Calculated properties

Crystal & Space group & Case & Method & Remark & Result \\
\hline
Cu2O & Pn-3m & Cl on O's site next to a vacancy of Cu, charge 0 & DFT-r2SCAN & such values missed their lab check & O 1s initial-state CLS (binding-energy scale, perfect-crystal reference) of one atom at a distance of 2.3 Å from the defect centre -1.18 eV; initial-state chemical shift of the O 1s binding energy with respect to the defect-free host, averaged over 2 atoms located 3.4 Å from the center of the defect 0.03 eV \\
tetragonal IrO2 & P4_2/mnm & C bound to the Ir vacancy, C coordinated by 3 O & DFT-r2SCAN & - & C Bader charge 2.30 e; Bader atomic volume of carbon 2.9 Å³ \\